First-principles data

compound & space group & system & functional & result & experiment \\
\hline
VSi$_{4}$C$_{5}$ & R3m & - & MACE-MPA-0 (machine-learned potential) & G$_{VRH}$ 112.2 GPa; polycrystalline Young's modulus (Hill) 283.6 GPa; elastic stiffness constant C$_{11}$ 380.7 GPa; elastic stiffness constant C$_{12}$ 123.4 GPa; elastic stiffness constant C$_{13}$ 98.17 GPa; elastic stiffness constant C$_{33}$ 403.1 GPa & - \\
VPt$_{2}$S$_{2}$Se$_{4}$ & P$\bar{3}$m1 & magnetic moments reversed on every other (10$\bar{1}$0) plane & r²SCAN+D3(BJ) & crystallographic density D$_{x}$ 7.616 g cm⁻³; average distance from each atom to its closest neighbor 2.469 Å & - \\
AISe & R$\bar{3}$m & [0001]–[11$\bar{2}$0] shear strain: +2.4% & r2SCAN & average distance from each atom to its closest neighbor 2.764 Å; min. In–1NN distance 2.762 Å; maximum first-shell In–neighbour separation r$_{max}$ 2.832 Å & - \\
BaRu$_{2}$Ga$_{5}$ & Immm & - & PBEsol & formation energy from the elements -0.34 eV atom⁻¹ & - \\
ordered CdTe$_{0.75}$Se$_{0.25}$ & P$\bar{4}$3m & biaxially strained by +1.6% in the (001) plane & B3LYP & computed minimum direct energy gap 1.554 eV & - \\
FeCo$_{2}$Ni & I$\bar{4}$m2 & - & PBEsol & mean atomic volume 10.6 Å³ per atom & - \\
Ba$_{3}$SnS$_{4}$ & P4/mmm & - & LDA & CBM effective mass 0.22 mₑ & - \\
ordered Cs$_{0.75}$Rb$_{0.25}$Br & Im$\bar{3}$m & cell parameters taken from Cs$_{3}$RbCl$_{4}$ & HSE06@PBE & computed minimum direct energy gap 5.766 eV & - \\
Ba2GaTaO6 & Fm-3m & - & SevenNet-l3i5 (machine-learned potential) & mean atomic volume 13.6 Å³ per atom & - \\
Ba$_{2}$IrO$_{4}$ & I4/mmm & - & r2SCAN & density of states within about 0.2 eV of the Fermi energy 0.503 states/eV per atom & - \\
ordered Mg$_{0.75}$Cd$_{0.25}$F$_{2}$ & Cmmm & biaxially strained by +3% in the (100) plane & LDA & CBM effective mass 0.54 mₑ & - \\
L12 FePd$_{3}$ & - & - & r²SCAN-L & total magnetic moment per atom 1.07 μB per atom & saturation moment per atom = 1.1 μB (Cu3Au type, polycrystal, atomically ordered, extrapolated to 0 K, magnetisation) \\